Simulation summary

According to r2SCAN meta-GGA, the (110) surface of IrBaP (space group Cmce, No. 64) (9.1 Å thick layer) has a surface energy σ of 0.88 J m⁻².

According to mBEEF, Zn substituting for In in In2BP3 (space group I-4m2) (1 in 10) (remark: doubtful: the moment doesn't fit the electron count, so bands are partly filled on this k-mesh) has a total spin moment m$_s$ of the cell of 0.848 μB and a maximum spin magnetic moment on a single atom of 0.047 μB.

According to DFT (PBEsol), a neutral Ga monovacancy ($\mathrm{V_{Ga}}$) in Al$_3$GaP$_2$As$_2$ (space group R3m, No. 160) (32 atoms/cell) (remark: doubtful) has a total spin moment m$_s$ of the cell of 0.259 μB and a maximum spin magnetic moment on a single atom of 0.072 μB.

According to PBEsol+DMFT, the (11-20) surface of Ru3RhPt2 (space group P3m1) (4.1 Å film) has a largest lasting magnetic moment of any d shell in the paramagnetic regime of 0.322 μB, a highest instantaneous on-site magnetic moment of the d electrons of 1.652 μB and a quasiparticle mass renormalization of 1.209.

At the BLYP level, the (0001) surface of Ir$_3$La$_8$ (space group R$\bar{3}$, No. 148) (12.2 Å thick layer) shows an average DOS within approximately ±0.2 eV of the Fermi level of 1.392 states/eV per atom.

At the r²SCAN+D3(BJ)-ATM+SOC level, a neutral In-on-Au antisite in AuInSb (space group F-43m) (48-atom cell, from the pure elements) shows an E$_f$ of 0.70 eV.

At the sX-LDA level, the (010) surface of ordered InP$_{0.8}$Sb$_{0.2}$ (space group Imm2, No. 44) (10.6 Å thick layer) shows an E$_{vac}$ − E$_{VBM}$ of 4.95 eV.

At the r²SCAN+rVV10 level, a Hg-on-In substitution ($\mathrm{Hg_{In}}$) in InCaCl$_3$ (space group Cmcm, No. 63) (site fraction 1/6) shows a total spin moment m$_s$ of the cell of 1 μB and a maximum spin magnetic moment on a single atom of 0.478 μB.